Within DFT-PBEsol, Mg4Pt2PdAg (space group R-3m) is found to have a bulk modulus K of 109 GPa. Ga2CdZnCu2S6 (space group P1, #1) (+2.4% biaxial strain in the (001) plane) was studied in DFT-HSE06, where its calculated electronic band gap equals 1.54 eV. ZrNiSi3 (space group Cmmm) was studied in DFT-r2SCAN, where its cell length a equals 3.888 angstrom, its b equals 20.22 angstrom, its c-axis length equals 3.802 angstrom, its crystallographic density Dx equals 5.203 g/cm3 and its mean NN distance equals 2.330 angstrom. NbHfSrNaO6 (space group F-43m, #216) was studied in PBE0@PBE, where its calculated minimum vertical band gap equals 5.109 eV.